First-principles data

crystal & symmetry & functional & remark & result \\
\hline
Ba1 Mn2 O8 V2 & I4$_1$/acd, tetragonal & r²SCAN+U & - & mean atoms-in-molecules (AIM) charge on Ba 1.65 e; mean atoms-in-molecules (AIM) charge on Mn 1.60 e; mean atoms-in-molecules (AIM) charge on V 2.25 e; mean atoms-in-molecules (AIM) charge on O -1.17 e \\
Ge2 P2 Sr1 & R-3m, rhombohedral & hybrid DFT (HSE06) & - & theoretical bandgap energy 0.1 eV \\
LaPt2SnP & P4/nmm & DFT (r2SCAN) & - & density ρ 11 g/cm^3 \\
Nd3Mn4Sn4 & Immm & DFT (r2SCAN) & - & shortest Mn–Sn distance 2.77 angstrom; shortest Nd–Sn distance 3.24 angstrom \\
Cs3 S3 Sc1 & C2/m, monoclinic & r²SCAN+rVV10 & - & shortest Sc–S distance 2.40 angstrom; shortest Cs–S distance 3.36 angstrom \\
Ni1 Pd1 Rh1 & Cm, monoclinic & DFT (r2SCAN) & - & mean Ni Bader volume 10.7 Å3; mean Rh Bader volume 14.4 Å3; mean Pd Bader volume 14.7 Å3 \\
Co1 Ga1 Ni6 & P4/mmm, tetragonal & DFT (r2SCAN) & - & net spin moment 0.7 μ_B/atom \\
Na1 O5 V2 & Pmn2$_1$, orthorhombic & r²SCAN+U & - & shortest V–O distance 1.61 angstrom; shortest Na–O distance 2.44 angstrom \\
C$_{14}$H$_{10}$Br$_2$HgN$_4$S$_2$ & C2/c, monoclinic & r²SCAN+rVV10 & - & energy above the convex hull 319 meV/atom; E$_{coh}$ 4.81 eV/atom; density ρ 2.53 g/cm^3; E$_{form}$ (SOC) 0.050 eV/atom \\
Mg4 Sc1 Y1 & F-43m, cubic & DFT (r2SCAN) & - & perceptual lightness L* 75; a* 1; b* coordinate in CIELAB colour space -4; C* 4 \\
Br4 Cs1 Sc1 & C2/c, monoclinic & hybrid DFT (HSE06) & - & theoretical smallest direct gap 4.32 eV; theoretical fundamental gap including spin–orbit effects 4.18 eV \\
MoO(PO4) & P4/n & hybrid DFT (HSE06) & - & minimum electron effective mass m*$_e$,min over all directions 1.7 mₑ; largest principal electron effective mass 2.5 mₑ; electron density-of-states effective mass 3.3 mₑ; 300 K effective density of conduction-band states N$_C$ 1.5e+20 cm⁻³; effective mass (holes) 6.2 mₑ; effective mass of holes m$_h$ along the lowest-mass direction 5.3 mₑ \\
O14 Pu3 Rb2 Te2 & P-1, triclinic & DFT (r2SCAN) & - & net spin moment 0.1 μ_B/atom \\
orthorhombic CrI$_2$ & - & r²SCAN+U+rVV10 shifted to the HSE06 gap & - & refractive index n$_a$ at 589 nm 2.38; refractive index n along [010] at λ = 589 nm 2.24; refractive index at 589 nm for light polarized along c 2.25 \\
Hf1 Sb3 Sc2 & I4/mmm, tetragonal & r²SCAN+rVV10 & metallic, and in good metals electrons carry most of the heat & K/G 1.74; speed of sound (longitudinal) 4.55 km/s; transverse sound velocity 2.59 km/s; Debye velocity 2.88 km/s; θ$_D$ 295 K; lower limit of lattice thermal conductivity 0.64 W m-1 K-1 \\
Co1 Ir1 Mn4 Si2 & P-4m2, tetragonal & DFT (r2SCAN) & - & ρλ figure of merit along the worst transport axis 46.4 ×10⁻¹⁶ Ω m²; charge-current spin polarization P$_j$ -26 % \\
As1 At1 Zn2 & I-42d, tetragonal & r²SCAN+rVV10 & - & E$_{form}$ -0.3 eV/atom \\
H1 N1 Si2 Sr6 & P2$_1$/c, monoclinic & r²SCAN+rVV10 shifted to the HSE06 gap & - & static refractive index n(0) 3.22; high-frequency relative permittivity 10.4; real part of the complex refractive index at 589 nm 4.14; Δn(λ → ∞) 0.061; birefringence Δn at 589 nm 0.132; optical absorption edge at 1 μm⁻¹ (direct transitions only) 1.32 eV \\
Pt1 Sb5 Ti10 & I422, tetragonal & DFT (r2SCAN) & - & modulus of elasticity in shear 67.7 GPa; Young's modulus of elasticity 174 GPa; Poisson's ratio (μ) 0.28; density ρ 7.33 g/cm^3; modulus of hydrostatic compression 134 GPa; universal anisotropy index A^U 0.32 \\
RbGdCuTe3 & Cmcm & r²SCAN+rVV10 & - & atomic volume 33 Å3/atom \\
Cl6 H2 Ir1 & C2/c, monoclinic & r²SCAN+rVV10 shifted to the HSE06 gap & - & n(589 nm) at 36° from c 1.82; refractive index n along [010] at λ = 589 nm 2.00; n(589 nm) at 28° from the a axis 2.50 \\
Sr2Ir2Sn & C2/c & DFT (r2SCAN) & - & interband imaginary permittivity ε″ at 3 eV 12; interband imaginary permittivity ε″ at 5 eV 5.3 \\
As1 Pd1 V6 & Pm-3, cubic & DFT (r2SCAN) & - & E$_{form}$ -0.3 eV/atom \\
Cu2 Er1 O4 Tb1 & P-3m1, trigonal & r²SCAN shifted to the HSE06 gap & - & refractive index perpendicular to the c axis at 589 nm 2.21; refractive index at 589 nm for light polarized along c 2.02 \\